First-principles data

With PET-OMAD-S (machine-learned potential), we obtain for a neutral missing germanium atom (VGe) in Ge1 Ru4 Si3 in R3, no. 146 (relative to the pure elements, supercell of 32 atoms) a defect formation energy of 2.5 eV.
Calculations on a neutral missing oxygen atom (VO) (site 2 of 3) in magnesium diselenite in Pbcn, no. 60 (relative to the pure elements, supercell of 32 atoms) with r²SCAN yield a defect formation energy of 2.7 eV.
With MACE-MPA-0 (machine-learned potential), we obtain for a neutral missing platinum atom (VPt) (site 2 of 3) in tetragonal Pt3Al in P4/mbm, no. 127 (32-atom cell, Pt-rich growth conditions) a defect formation energy of 1.5 eV.
Calculations on a neutral Be-on-As antisite in K2Be2AsP in P-6m2 (24-atom cell, from the pure elements) with TPSS (remark: doubtful: it includes the strain energy of another functional's geometry) yield a defect formation energy of 4.9 eV.
With GGA-PBE, we obtain for neutral oxygen in an interstitial position (O_i) in Cs1 Fe1 S2 in Imm2, no. 44 (relative to the pure elements, supercell of 32 atoms) a defect formation energy of -0.9 eV.
Calculations on neutral aluminum on the gallium site (AlGa) (site 3 of 4) in Al1 As5 Ga4 in R3m, no. 160 (relative to the pure elements, supercell of 40 atoms) with SevenNet-l3i5 (machine-learned potential) yield a defect formation energy of -0.3 eV.
Calculations on a neutral missing zirconium atom (VZr) in Zn1 Zr2 in I4/mmm, no. 139 (27-atom cell, Zn-rich growth conditions) with LDA yield a defect formation energy of 1.9 eV.
Calculations on a neutral missing indium atom (VIn) in wurtzite indium nitride (36-atom cell, In-rich growth conditions) with LDA (remark: doubtful: it includes the strain energy of another functional's geometry) yield a defect formation energy of 6.8 eV.
With GGA-PBEsol, we obtain for neutral aluminum on the phosphorus site (AlP) (site 1 of 3) in Al2 Ga3 In1 P6 in P-4m2, no. 115 (relative to the pure elements, supercell of 24 atoms) a defect formation energy of 3.5 eV.
Calculations on a neutral Ti interstitial in TiWN in P31m (27-atom cell, from the pure elements) with GGA-PBE yield a defect formation energy of 6.6 eV.
With r²SCAN, we obtain for a neutral missing tellurium atom (VTe) (site 2 of 3) in Mg7 Se1 Te6 in R-3m, no. 166 (relative to the pure elements, supercell of 42 atoms) (remark: doubtful: it includes the strain energy of another functional's geometry) a defect formation energy of 3.6 eV.
Calculations on a neutral missing nickel atom (VNi) in Co1 Ni1 Si4 in P4/mmm, no. 123 (relative to the pure elements, supercell of 24 atoms) with GGA-PBEsol yield a defect formation energy of 2.7 eV.